Simulation summary

When Re₅RuB₂ [#8] is calculated with r²SCAN, the net magnetization is 0.00 μB/atom.

We ran r²SCAN on TiMo₃B₄ [#38] and found that its net magnetization is 0.00 μB/atom.

When Zr₂Re [#139] is calculated with r²SCAN, the net magnetization is 0.00 μB/atom.

We ran r2SCAN+rVV10 on YP₁₂I₃ [#36] and found that its net magnetization is 0.00 μB/atom.

When La₄RuPb₂ [#122] is calculated with r²SCAN, the net magnetization is 0.00 μB/atom.

When TmPt2Si2 [I4/mmm] is calculated with r²SCAN (remark: 4f moments left out), the net magnetization is 0.00 μB/atom.

When SrCu₄P₂ [#166] is calculated with r²SCAN, the net magnetization is 0.00 μB/atom.

We ran r²SCAN on PrReOsB₂ [#22] (remark: 4f moments left out) and found that its net magnetization is 0.00 μB/atom.